r2SCAN+rVV10 gives the lanthanum yttrium scandium telluride LaY2ScTe4 [P2/m] a permittivity at 633 nm (ε1) of -1.2 and a permittivity at 633 nm (ε2) of 3.4.
r2SCAN predicts that Mg2Pd8Bi [C2/m] has a permittivity at 633 nm (ε1) of -7.8 and a permittivity at 633 nm (ε2) of 19.
r2SCAN gives the zirconium titanium copper nitride ZrTi2CuN [P4/mmm] a permittivity at 633 nm (ε1) of 2.1 and a permittivity at 633 nm (ε2) of 21.
r2SCAN gives LaNi3Zn9 [C2/m] a permittivity at 633 nm (ε1) of -3.3 and a permittivity at 633 nm (ε2) of 19.
r2SCAN gives IrPd2Pt3 intermetallic [C2/m] a permittivity at 633 nm (ε1) of -26 and a permittivity at 633 nm (ε2) of 23.
r2SCAN gives ScCuZn4 intermetallic [Pmma] a permittivity at 633 nm (ε1) of -3.8 and a permittivity at 633 nm (ε2) of 22.
r2SCAN gives ordered CaIr2Ga1.5Al0.5 [P-4m2] a permittivity at 633 nm (ε1) of -1.6 and a permittivity at 633 nm (ε2) of 23.
r2SCAN gives TcBe22 intermetallic [Fd-3m] a permittivity at 633 nm (ε1) of 3.0 and a permittivity at 633 nm (ε2) of 22.
r2SCAN predicts that the nickel copper zinc boride Ni3Cu3Zn2B [P-62m] has a permittivity at 633 nm (ε1) of 1.4 and a permittivity at 633 nm (ε2) of 26.
r2SCAN predicts that SrRh2Zn5 intermetallic [Immm] has a permittivity at 633 nm (ε1) of -12 and a permittivity at 633 nm (ε2) of 14.
r2SCAN gives Mn2NiRhN [P4/mmm] a permittivity at 633 nm (ε1) of 1.6 and a permittivity at 633 nm (ε2) of 22.
r2SCAN predicts that the strontium copper germanide SrCu2Ge2 [I4/mmm] has a permittivity at 633 nm (ε1) of 3.2 and a permittivity at 633 nm (ε2) of 8.5.